First-principles data

Ba2AgTe (Cmcm, orthorhombic) was studied in r²SCAN+rVV10, where its average interband ε₂ between 800 and 2500 nm equals 6.4.
Cd3ZnCl8 (R-3m, rhombohedral) was studied in r²SCAN+rVV10, where its theoretical E_g (direct) equals 4.23 eV.
La7Y2 (P-31m, trigonal) was studied in r2SCAN, where its d ln M/d ln V equals 2.16 and its bulk modulus of elasticity equals 23.5 GPa.
Y2Al2Ge (Cmcm) was studied in r2SCAN, where its 4d orbital population per Y atom (occupied states) equals 2.1, its E_F-referenced center of mass of the occupied Y 4d partial DOS equals -1.92 eV, its 3p orbital population per Al atom (occupied states) equals 2.3, its E_F-referenced center of mass of the occupied Al 3p partial DOS equals -2.82 eV, its 4s orbital population per Ge atom (occupied states) equals 1.3 and its E_F-referenced center of mass of the occupied Ge 4s partial DOS equals -8.95 eV.
Fe6NiPt (Cmmm) was studied in r2SCAN, where its magnetic moment equals 2.32 Bohr magnetons per atom.
SmCo9Si4 (I4/mcm, tetragonal) was studied in r2SCAN, where its minimum Co–Co interatomic distance equals 2.26 angstrom, its shortest Co–Si bond length equals 2.29 angstrom and its shortest Sm–Co bond length equals 3.12 angstrom.
Mg8NiZn2 (C2/m, monoclinic) was studied in r2SCAN, where its formation enthalpy equals -0.04 eV/atom.
ZrRuZn2 (Pmmn, orthorhombic) was studied in r2SCAN, where its absorption cross section per unit volume of a small sphere in water from 400 to 700 nm equals 11 μm²/μm³ and its absorption cross section per unit volume of a small sphere in water from 700 to 1350 nm equals 5.2 μm²/μm³.
ScRh3O6 (Cmmm) was studied in r2SCAN, where its d ln M/d ln V equals 0.93 and its bulk modulus of elasticity equals 223 GPa.
Within r²SCAN+rVV10, C9H6Br3F6N3O4S2 (P-1, triclinic) is found to have a 2p orbital population per C atom (occupied states) of 2.4, a band center ε_2p − E_VBM of occupied C states of -5.50 eV, a 1s orbital population per H atom (occupied states) of 0.6, a band center ε_1s − E_VBM of occupied H states of -6.00 eV, a 2p orbital population per O atom (occupied states) of 4.8 and a band center ε_2p − E_VBM of occupied O states of -3.60 eV.
Ta6Mn5Co (Immm) was studied in r2SCAN, where its V_zz at the Co nucleus equals 0.68 ×10²¹ V/m², its asymmetry parameter η of the Co EFG tensor equals 0.13, its absolute value of eQV_zz/h at the cobalt nucleus equals 6.89 MHz and its maximum cobalt nuclear quadrupole resonance (NQR) frequency equals 1.47 MHz.
Ta5Al (Cmmm, orthorhombic) was studied in r2SCAN, where its shear modulus G equals 62.9 GPa, its Young's modulus equals 170 GPa, its Poisson's ratio equals 0.35, its density ρ equals 14.6 g/cc, its bulk modulus of elasticity equals 189 GPa and its universal anisotropy index (5G_V/G_R + K_V/K_R − 6) equals 0.91.
Na3Ba7Pt2 (Cmmm) was studied in r2SCAN, where its average Bader volume of Na equals 54.9 Å^3, its average Bader volume of Ba equals 49.5 Å^3 and its average Bader volume of Pt equals 49.4 Å^3.
SrAgAlF6 (P-31c) was studied in HSE06, where its theoretical E_g (direct) equals 5.12 eV and its theoretical SOC-corrected band gap equals 5.03 eV.
Pd6Ag5Au (Cmmm, orthorhombic) was studied in r2SCAN, where its average interband ε₂ between 800 and 2500 nm equals 17.
Tl6SeS2 (P31m, trigonal) was studied in r²SCAN+rVV10 shifted to the HSE06 gap, where its theoretical energy difference ΔE (absorption onset minus band gap) equals 0.15 eV, its direct absorption onset at α = 10 μm⁻¹ equals 1.70 eV, its direct absorption coefficient at 589 nm equals 25 per μm and its ideal solar cell efficiency for a 0.5 μm thick absorber with direct absorption only equals 27.1 %.
Within r2SCAN, Ca4NpN5 (I4/m, tetragonal) is found to have a magnetic moment of 0.00 Bohr magnetons per atom.
Within r²SCAN+U, MnCr2MoO8 (Cmmm, orthorhombic) is found to have a ρλ figure of merit along the worst transport axis of 59.9 ×10⁻¹⁶ Ω m² and a spin polarisation of the current of 100 %.
Within r2SCAN, Be2Ge2As3P (C2, monoclinic) is found to have an electron effective mass at 8° from the c axis of 0.31 m_e, an electron effective mass along [010] of 0.32 m_e and an effective mass of conduction electrons along a direction inclined 8° to the reciprocal lattice vector a* of 0.65 m_e.
Within r²SCAN+rVV10, La8Si3Te4S (R-3m, rhombohedral) is found to have a 5s orbital population per Te atom (occupied states) of 1.6, an E_F-referenced center of mass of the occupied Te 5s partial DOS of -11.70 eV, a 5p orbital population per Te atom (occupied states) of 4.4, an E_F-referenced center of mass of the occupied Te 5p partial DOS of -3.42 eV, a 3p orbital population per S atom (occupied states) of 4.6 and an E_F-referenced center of mass of the occupied S 3p partial DOS of -4.27 eV.
CsNiRhF6 (P312, trigonal) was studied in HSE06, where its largest sphere-integrated Ni moment magnitude equals 1.76 Bohr magnetons.
Ra2CmF8 (C2/m, monoclinic) was studied in r2SCAN, where its energy above the hull (EAH) equals 1 meV per atom, its crystal binding energy relative to isolated atoms equals 5.09 eV/atom, its density ρ equals 7.59 g/cc, its net magnetic moment equals 6 μB per formula unit and its SOC-corrected formation energy equals -3.857 eV/atom.
Y5PdIn2 (Pbam, orthorhombic) was studied in r2SCAN, where its absolute value of eQV_zz/h at the indium nucleus equals 201 MHz and its maximum indium nuclear quadrupole resonance (NQR) frequency equals 33.5 MHz.
Within r2SCAN, RbPaGeO5 (C2/c) is found to have a V_zz at the Ge nucleus of -1.57 ×10²¹ V/m², an asymmetry parameter η of the Ge EFG tensor of 0.54, an absolute value of eQV_zz/h at the germanium nucleus of 7.44 MHz and a maximum germanium nuclear quadrupole resonance (NQR) frequency of 1.21 MHz.
Within r2SCAN, HfSnO4 (Cmmm, orthorhombic) is found to have an energy separation between the two highest valence bands of 0.52 eV.
Within r²SCAN+U+rVV10, Tl2NiBr6 (Fm-3m, cubic) is found to have a formation enthalpy of -0.56 eV/atom.
Within r2SCAN, Ca5Mg3 (Cmmm, orthorhombic) is found to have a ρλ figure of merit along the worst transport axis of 21.4 ×10⁻¹⁶ Ω m².
Y6NiRh (Pmc21) was studied in r2SCAN, where its μ_0M_s equals 0.057 T and its spin polarization at the Fermi level equals 18 %.
Cu2Ti3O8 (C2/m, monoclinic) was studied in r2SCAN, where its 3d orbital population per Cu atom (occupied states) equals 9.2, its band center ε_3d − E_VBM of occupied Cu states equals -1.99 eV, its 3d orbital population per Ti atom (occupied states) equals 2.0, its band center ε_3d − E_VBM of occupied Ti states equals -3.84 eV, its 2p orbital population per O atom (occupied states) equals 4.9 and its band center ε_2p − E_VBM of occupied O states equals -3.27 eV.
Y2Ag3Zn (Fmmm, orthorhombic) was studied in r2SCAN, where its interband part of Im ε(ω) at a photon energy of 0.5 eV equals 79, its interband part of Im ε(ω) at a photon energy of 0.75 eV equals 53, its interband part of Im ε(ω) at a photon energy of 1 eV equals 35, its interband part of Im ε(ω) at a photon energy of 1.25 eV equals 23, its interband part of Im ε(ω) at a photon energy of 1.5 eV equals 18 and its interband part of Im ε(ω) at a photon energy of 2 eV equals 9.0.
Pd4CuGaP (P4/mmm, tetragonal) was studied in r2SCAN, where its average Bader charge of Pd equals -0.19 e, its average Bader charge of Cu equals 0.17 e, its average Bader charge of Ga equals 0.61 e and its average Bader charge of P equals -0.02 e.
Within r2SCAN, SrLaPdGe2 (C2/m, monoclinic) is found to have a 4s orbital population per Ge atom (occupied states) of 1.5, an E_F-referenced center of mass of the occupied Ge 4s partial DOS of -8.20 eV, a 4p orbital population per Ge atom (occupied states) of 3.2 and an E_F-referenced center of mass of the occupied Ge 4p partial DOS of -1.97 eV.